the gas-phase dissociation CuFCl⁺ → CuF⁺ + Cl | ωB97M-V//ωB97X-D3(BJ) (remark: not checked against measurements; a ground state's spin is unsure) | reaction energy for dissociation at 0 K 1.61 eV
bare C54-TiSi2(001), reaction BuSH → C4H9S* + H* (by C-H scission; BuSH = butanethiol), 1.57 nm² cell, gas at 10 Pa | transition-state theory on r2SCAN+rVV10 (remark: this method missed its lab check on sticking probabilities; assumes that the H is carried off; other bonds change too; the slab has a lower form; with estimated vibrations) | log10 of the site-normalised net rate (s⁻¹) at 150 °C, parallel reactions not considered 1.7 | log10 of the site-normalised net rate (s⁻¹) at 250 °C, parallel reactions not considered 3.1 | log10 of the site-normalised net rate (s⁻¹) at 350 °C, parallel reactions not considered 2.6 | log10 of the site-normalised net rate (s⁻¹) at 450 °C, parallel reactions not considered 2.1
dissociation of adsorbed Al(CH3)F into Al(CH3)* and F* on Al-terminated Al3Ti(110) | r2SCAN+rVV10//rev-vdW-DF2 (remark: the same calculation in rev-vdW-DF2 missed its lab check) | forward activation barrier from the adsorbed reactant 0.60 eV
N2OSi2 [Cmc2_1], migration of the Mn interstitial, path: the lowest for long-range travel along one line, charge +2 | r2SCAN (remark: the supercell may bias an open shell's anisotropy; not checked against measurements) | lowest principal value of the elastic dipole difference, saddle point minus orientation-averaged ground state (positive = expansive) 2.1 eV | middle eigenvalue of ΔP = P_saddle − ⟨P_ground state⟩, with ⟨ ⟩ the average over orientations (positive for lattice expansion) 5.3 eV | largest principal value of the saddle-point elastic dipole tensor relative to the orientationally averaged ground-state dipole tensor (positive for lattice expansion) 12.8 eV
reaction Mo((CH3)3CN)2(CH3NCH2)(N(CH3)2)* → Mo((CH3)3CN)2(N(CH3)2)* + CH3NCH2* on Si-terminated Mo3Si(110) | r2SCAN+rVV10//rev-vdW-DF2 (remark: the same calculation in rev-vdW-DF2 missed its lab check; the barrier may be too low, as DFT didn't follow the whole path) | forward activation barrier from the adsorbed reactant 0.38 eV
amorphous multicomponent oxide with In, Ga and Zn cations in a mole ratio of 1:1:2, Zn atom (bonded to 4 O; 3.85 Å from the defect) at an O vacancy (charge 0; the missing O was bonded to 1 In, 1 Ga and 1 Zn; nearest metals Ga at 1.4 Å, In at 1.8 Å, Zn at 2.4 Å, Zn at 3.2 Å and Zn at 3.3 Å) | r2SCAN (remark: not checked against measurements; a learned potential made the glass; with the core hole its sign may differ) | initial-state ΔBE(Zn 1s) vs. the Zn mean in the defect-free film -0.01 eV | Zn 1s binding energy shift in the initial-state approximation, relative to the same atom without the defect 0.03 eV
lithium interstitial in amorphous TiO2, E_F = E_CBM − E_g/2 | HSE06 on r2SCAN geometries (remark: not checked against measurements; a learned potential made the glass) | equilibrium charge state 1 e
gas-phase dissociative electron attachment e⁻ + ZnH(NMe2) → ZnH⁻ + NMe2 | PBE0-D3(BJ)//ωB97X-D3(BJ) (remark: not checked against measurements) | thermochemical threshold E_th(0 K) 2.03 eV
reaction C2* → 2 C* on N-terminated ε-TaN(10-11) | r2SCAN+rVV10//rev-vdW-DF2 (remark: not checked against measurements) | ΔE_rxn (species adsorbed separately) 1.16 eV
1212-type CaCu2O7Sr2Tl, r2SCAN-optimized geometry | r2SCAN + Boltzmann transport with a constant relaxation time (remark: this method missed its lab check on Hall coefficients for a constant mean free path; a component's sign depends on the scattering that is assumed; so anisotropic that a polycrystal's value can lie far from the mean) | ordinary low-field Hall coefficient R_H for B ∥ a at 295 K (negative for electrons) -20.6 ×10⁻¹⁰ m³/C | low-field ordinary Hall coefficient R_H at 295 K for B ∥ c 2.91 ×10⁻¹⁰ m³/C | ordinary Hall coefficient R_0 in the weak-field limit at 295 K, averaged over directions (negative for electron-like carriers) -12.8 ×10⁻¹⁰ m³/C
NbPZr [Pnma], r²SCAN geometry, b < a < c setting | r2SCAN + Boltzmann transport with a constant relaxation time (remark: this method missed its lab check on Hall coefficients for a constant mean free path) | ordinary low-field Hall coefficient R_H for B ∥ a at 295 K (negative for electrons) -2.86 ×10⁻¹⁰ m³/C | normal Hall coefficient at 295 K (low field along b, negative for n-type conduction) -6.99 ×10⁻¹⁰ m³/C | low-field ordinary Hall coefficient R_H at 295 K for B ∥ c -8.26 ×10⁻¹⁰ m³/C | ordinary Hall coefficient R_0 in the weak-field limit at 295 K, averaged over directions (negative for electron-like carriers) -6.03 ×10⁻¹⁰ m³/C
elementary step Ti(NH)I* → Ti(NH)* + I* at the N/Ti-terminated (100) surface of TiN | RPBE//rev-vdW-DF2 | forward activation barrier from the adsorbed reactant 1.33 eV
gaseous HO2, name: hydroperoxyl radical | ωB97X-D3(BJ) | q_Hirshfeld(OH group) 0.13 e | stockholder (Hirshfeld) charge on the O atom that carries no H -0.13 e | Hirshfeld spin population of the OH fragment 0.29 | Hirshfeld atomic spin population of the O with no bonded H neighbors 0.71
La3Pd4Zn4 [Immm], r2SCAN-relaxed structure, a < b < c | r2SCAN + SOC | ρλ along the a axis at constant λ 13.0 ×10⁻¹⁶ Ω m² | ρ₀λ product along b (constant mean free path approximation) 19.8 ×10⁻¹⁶ Ω m² | (ρ₀λ)_c, constant mean free path 26.2 ×10⁻¹⁶ Ω m² | ρ·λ (constant-MFP model, with ρ taken as 3/Tr σ) 18.1 ×10⁻¹⁶ Ω m²
Co(0001) with adsorbed CH3CC | rev-vdW-DF2 | net Bader charge of the adsorbate -0.77 e | adsorption-induced work function change at a coverage of one adsorbate per 0.85 nm² -0.48 eV | wavenumber of the stiffest harmonic adsorbate mode 3010 cm^-1
amorphous InGaZnO4, O atom (bonded to 2 In and 1 Ga; 2.78 Å from the defect) at an O vacancy holding two H (charge 0; as two H on metals; the missing O was bonded to 3 In and 1 Zn; nearest metals In at 2.1 Å, In at 2.3 Å, Zn at 2.3 Å, In at 2.4 Å and Zn at 2.9 Å) | HSE06 on r2SCAN geometries (remark: such values missed their lab check; a learned potential made the glass; includes a lasting rearrangement of the glass) | ¹⁷O quadrupole coupling constant (C_Q) 3.54 MHz